Calculated properties

formula & case & method & remark & C_Q (e²qQ/h) of ¹¹⁵In [MHz] \\
\hline
low-density non-crystalline InGaZnO4 (mass density 5.53 g/cm³) & In atom (bonded to 5 O at 2.10 to 2.27 Å), non-defective cell, melt-quench realization 4 & r2SCAN with semicore states & such values missed their lab check, which had only other elements; a learned potential made the glass & 292 \\